First-principles data

monoclinic MgPbSSe (space group C2/m) / r²SCAN / directionally averaged hole effective mass (harmonic mean): 0.582 m_e
monoclinic CaNa₂SSnTe₃ (space group Cm) / vdW-DF (remark: doubtful) / directionally averaged hole effective mass (harmonic mean): 1.040 m_e
orthorhombic Be₂CdSe₄Zn (space group Amm2) / r²SCAN / directionally averaged hole effective mass (harmonic mean): 0.379 m_e
monoclinic CdPb₄Se₃Te₂ (space group Cm) / GGA-PBEsol (remark: doubtful: the gap is so narrow that the bands may be inverted) / directionally averaged hole effective mass (harmonic mean): 0.348 m_e
tetragonal ordered InP₀.₇₅Sb₀.₂₅ (space group I4̄2m) / r²SCAN / directionally averaged hole effective mass (harmonic mean): 0.115 m_e
rhombohedral CdHg₂S₄Zn (space group R3m) / PBEsol+D3(BJ) / directionally averaged hole effective mass (harmonic mean): 0.153 m_e
Al2CO (space group I-42d) / GGA-PBEsol / directionally averaged hole effective mass (harmonic mean): 1.279 m_e / Hill-averaged shear modulus GH: 77.75 GPa / E_VRH: 200.6 GPa / elastic stiffness coefficient c11: 196.9 GPa / elastic stiffness coefficient c12: 147.6 GPa
InGa6P7 (space group I-4m2) / GGA-PBEsol / directionally averaged hole effective mass (harmonic mean): 0.214 m_e / Hill-averaged shear modulus GH: 48.83 GPa / E_VRH: 122.2 GPa / elastic stiffness coefficient c11: 155.7 GPa / elastic stiffness coefficient c12: 30.03 GPa